First-principles data

According to ωB97X-D3(BJ), gaseous RhCp(NMe3)⁻ (doublet, anion of: (cyclopentadienyl)(trimethylamine)rhodium) (remark: a ground state's spin is unsure; the ion is at best metastable) has a shortest Rh-C distance (center to ligand) of 2.228 Å, a longest Rh-C distance (center to ligand) of 3.038 Å, a Rh-N distance of 2.191 Å and a Cp-Rh-N angle of 146 degrees.
At the LDA level, the ferroelectric orthorhombic phase of HfO2 with 12.5% Si on cation sites, the dopants filling neighbouring cation layers perpendicular to [100] one after another (stress-free, Hf28Si4O64 cell, single domain, axis 1 the long one and 3 along the polarization as counted from fluorite) (remark: not checked against measurements) shows an elastic constant C44 of 93 GPa, an elastic constant C55 of 82 GPa and an elastic constant C66 of 126 GPa.
According to RPBE ΔSCF on r2SCAN+rVV10 geometries, a C atom (in C2H6In; bonded to 3 H and In) of reacted InMe3 (split into C2H6In (on Si and Ti) and CH3 (on Si)) on bare C54-TiSi2(001) (coverage 0.64 per nm²) (remark: its lab check passed, but had no case like this; the thin slab distorts; the surface is metastable, as it has a lower form; other products may be lower) has a core-level C 1s binding energy (from the Fermi level, calibrated to one measured line) of 284.14 eV.
At the RPBE//rev-vdW-DF2 level, the reaction Ti(NH2)CpCl2* → TiCpCl2* + NH2* on N/Ti-terminated TiN(100) shows an activation barrier from the adsorbed reactant of 0.77 eV.
At the r²SCAN level, an ordered alloy with Zn on 1 of 16 Si sites in Si (Fd-3m) (neutral Si15Zn cell of symmetry F-43m, in tension along [111], other stresses relaxed) shows a distance between the Si-Si neighbours that the load stretches most (at 12.5% tensile strain) of 2.597 Å, a distance between the Si-Si neighbours that the load stretches most (at 15% tensile strain) of 2.669 Å, a distance between the Si-Si neighbours that the load stretches most (at 17.5% tensile strain) of 2.755 Å, a distance between the Si-Si neighbours that the load stretches most (at 20% tensile strain) of 2.868 Å and a distance between the Si-Si neighbours that the load stretches most (at 22.5% tensile strain) of 3.004 Å.
At the dielectric-dependent range-separated hybrid r2SCAN level, Bi_ad on free-standing ML h-BN shows a most stable charge with Fermi level in mid gap of 0.00 e, a highest stable charge of 1 e and a lowest stable charge of -1 e.
At the ωB97X-D3(BJ) level, gaseous RhMeCl⁺ (triplet, cation of: chloro(methyl)rhodium) shows a zero-point energy of 0.999 eV, a lowest harmonic wavenumber of 109 cm-1 and a highest harmonic wavenumber of 3228 cm-1.
According to r2SCAN+rVV10, rock-salt Al0.67Sc0.33N doped with 8.33 at.% B (cation basis) (stress-free, one quasi-random Al28Sc16B4N48 cell) has an effective coordination number of N of 4.5 and a mean bond length of N of 1.953 Å.
At the ωB97X-D3(BJ) level, the gas-phase ligand exchange WCl6 + AlH(CH3)2 → WHCl5 + Al(CH3)2Cl shows a W-H distance (new bond in the first product) of 1.65 Å, a W-H Mayer bond order (new bond in the first product) of 0.87, a Hirshfeld charge on the W in the first product of 0.53 e, a Al-Cl distance (new bond in the second product) of 2.11 Å, a Al-Cl Mayer bond order (new bond in the second product) of 1.14 and a Hirshfeld charge on the Al in the second product of 0.58 e.
According to r2SCAN+rVV10 with PBEsol's Born charges and ε∞, rutile-phase TiO2 containing 2 Nd in place of Ti and 1 vacant O site per 16 formula units (lowest arrangement found, stress-free, space group P1, the ideal rutile cell's axes a ≤ b, single domain at 0 K and fixed strain) (remark: this method missed its lab check; the rutile cell is partly reconstructed; the rutile cell can't hold a distortion that may lower it; the cell is polar, so this may be a frozen ferroelectric's response; undoped rutile TiO2 comes out much too soft) has a mean static permittivity of 67.9, a static permittivity along a of 43.9, a static permittivity along b of 56.5 and a static permittivity along c of 103.
At the HSE06//r2SCAN+rVV10 level, a single Bi adatom on 1L-MoS2 (remark: the same calculation in r2SCAN+rVV10 missed its lab check on barriers) shows a hopping diffusion barrier in the easiest direction of 0.005 eV.
According to PBE0-D3(BJ), gaseous CH3F has a dipole moment of 1.78 D, a HOMO energy of -9.87 eV, a computed HOMO-LUMO gap of 9.78 eV, a zero-point energy of 103.2 kJ/mol and a standard entropy at 298 K of 223 J/(mol K).
At the r2SCAN + T-matrix and Boltzmann transport level, a vacant N lattice site in hexagonal gallium nitride (charge +1, no free-carrier scattering, 1e20 defects/cm³, averaged over directions) (remark: this method missed its lab check on dopants that give free carriers; the defect's scattering is probably a little low; a lower structure may have been missed; this charge state may not be the stable one) shows a reduction of the lattice thermal conductivity at 300 K of 61 % and an added thermal resistivity at 300 K of 6.5 m K/kW.
According to ωB97X-D3(BJ), the exchange reaction MoO2Br2(g) + SiCl4(g) → MoO2BrCl(g) + SiBrCl3(g) has a Mo-Cl distance (new bond in the first product) of 2.24 Å, a Mo-Cl Mayer bond order (new bond in the first product) of 1.00, a Hirshfeld charge on the Mo in the first product of 0.86 e, a Si-Br distance (new bond in the second product) of 2.18 Å, a Si-Br Mayer bond order (new bond in the second product) of 1.25 and a Hirshfeld charge on the Si in the second product of 0.32 e.
According to LC-ωPBE-D3(BJ)/SMD//B3LYP-D4, the aqueous cleavage of the Y-O bond of YCl2(H2O)-OY(OH)2(H2O) (a cluster model of Y2O3) by OH⁻ (3 further explicit waters, etchant at 1 mol/L, hydrolysis) (remark: this method missed its lab check; includes the metal's uptake of water; the metal may hold too few waters; forms with a further bridge, which can be much lower, were left out) has a Gibbs energy of the reactant complex relative to the separated reactants (25 °C) of -81.3 kJ/mol and a Gibbs energy of the product complex relative to the separated reactants (25 °C) of -30.8 kJ/mol.
At the HISS level, an O vacancy near the interface of Al2O3 on Al0.25Ga0.75N(0001) (1.1 Å into the amorphous Al2O3 from interface 2, the N face, (000-1), of Al0.25Ga0.75N against Al2O3, at a site bonded to 3 Al) (remark: one site in one model; one charge is only metastable; the glass itself may hold the carrier; the defect moves or rebonds away from this site; not converged with the cell's size; the same calculation in HSE06 missed its lab check) shows a transition level above valence band of Al0.25Ga0.75N (-1/-2) of 4.86 eV.